First-principles data

HSE06 ΔSCF run on SiO2 with an underlying Si3N4 layer, added Se atom (bonded to 1 N at 1.93 Å and 2 Si at 2.34 to 2.72 Å; 5.3 Å into the amorphous Si3N4 from the interface) at an N dangling bond (backed by two Si) with Se in place of the N (charge +2; 5.3 Å into the amorphous Si3N4 from the interface) in a stack (remark: atoms' shifts narrowly missed their lab check; one small model of the interface) finished: Se 3d XPS chemical shift relative to the free H2Se molecule (solid referred to the valence band edge of amorphous Si3N4, molecule to the vacuum level) = -6.76 eV